| crystal | space group | system | functional | remark | defect formation energy [eV] |
|---|---|---|---|---|---|
| O9SnSr3Ti2 | P-3m1 | V_O^{0} defect (next to 2 Ti), 30-atom cell, from the pure elements | HSE06 | doubtful: it includes the strain energy of another functional's geometry | 6.33 |
| Mg3Pd2PtY3 | P31m | Mg_Pd^{0} defect, 54-atom cell, from the pure elements | r2SCAN | - | 2.44 |